formula & symmetry & system & theory & remark & result \\
\hline
CH$_{2}$C* → CH$_{2}$* + C* on Si-terminated NiSi$_{2}$(111) & - & - & harmonic transition-state theory on RPBE//rev-vdW-DF2 & the surface itself rearranges; a much lower path may exist & log10(k$_{f}$/s⁻¹) at 200 °C -15.1; log10(k$_{f}$/s⁻¹) at 300 °C -10.1; log10(k$_{f}$/s⁻¹) at 400 °C -6.6; lg(k$_{rev}$/s⁻¹) at 300 °C, site-normalised, unit coverages 1.6 \\
Mo(PF$_{2}$)$_{2}$(PF$_{3}$)$_{3}$* fragmentation step giving Mo(PF$_{2}$)(PF$_{3}$)$_{3}$* + PF$_{2}$* on an Mo(110) slab & - & - & harmonic transition-state theory on optB88-vdW//rev-vdW-DF2 & the same calculation in rev-vdW-DF2 missed its lab check on barriers; the path may not begin at the reactant's pose & lg(k$_{rev}$/s⁻¹) at 300 °C, site-normalised, unit coverages 7.9 \\
Rh & Fm-3m, No. 225 & densely packed, square-faceted A step on the (111) facet, unreconstructed, monatomic height & RPBE on rescaled PBEsol geometries & the same calculation in r2SCAN+rVV10 missed its lab check & step energy ratio β/β_B (per unit length, B = close-packed step with a triangular microfacet) 1.11; formation energy per unit step length extrapolated to the non-interacting step limit from terrace widths between 6.2 and 13.1 Å 161.7 meV/Å \\
La-doped wurtzite Al$_{0.75}$Sc$_{0.25}$N with La on 2.08% of cation sites & - & unstressed, disorder represented by a single Al$_{35}$Sc$_{12}$LaN$_{48}$ quasirandom cell & r2SCAN & not checked against measurements & a-axis length 3.237 angstrom; unit-cell dimension along the c axis 5.046 angstrom \\
Si & Fd-3m, No. 227 & ordered alloy with In substituting for 1 of 16 Si atoms, charge-neutral Si$_{15}$In cell with F-43m symmetry, under [111] uniaxial tensile stress, remaining stresses zero & r2SCAN & - & relative change in volume ΔV/V$_{0}$ under 1% tensile strain 0.4 %; relative change in volume ΔV/V$_{0}$ under 2.5% tensile strain 1.2 %; relative change in volume ΔV/V$_{0}$ under 5% tensile strain 2.6 %; relative change in volume ΔV/V$_{0}$ under 7.5% tensile strain 4.2 %; relative change in volume ΔV/V$_{0}$ under 10% tensile strain 6.0 %; relative change in volume ΔV/V$_{0}$ under 12.5% tensile strain 8.0 % \\
tetragonal HfO$_{2}$ (P42/nmc) & - & lattice-matched to the polar phase's (101) plane under +2% biaxial strain, in its own preferred orientation by energy & r²SCAN+rVV10 & the tetragonal cell is distorted, and is tetragonal only on average & Z*(Hf), mean 5.21 e; Z*(O), mean -2.61 e \\
gaseous CBr2I⁺ & - & cation of: dibromoiodomethyl radical & ωB97M-V//ωB97X-D3(BJ) & - & ground-state spin multiplicity (2S + 1) 1 \\
neutral Si atom interacting with a neutral Rh atom in vacuum & - & in the lowest electronic state located & scalar-relativistic r²SCAN & - & energy of the HOMO with the atoms 1.8 Å apart -4.41 eV; energy of the HOMO with the atoms 2 Å apart -4.37 eV \\